DFT results

compound  space group  case  method  remark  result
Nb3Pt  Pm-3n  on the lattice of Hf3Pt  PBEsol  -  density of states within about 0.2 eV of the Fermi level 1.456 states/eV per atom
YAgPb  P63/mmc  -  SevenNet-0 (machine-learned potential)  doubtful: it relaxed to a cell whose proportions differ from the given one's by over 8%  volume 24.5 Å³/atom